First-principles data

1. gaseous HfH(NMe2)3⁺, doublet, cation of: tris(dimethylamido)hydridohafnium: ωB97X-D3(BJ) max. bond angle N-Hf-N 116 °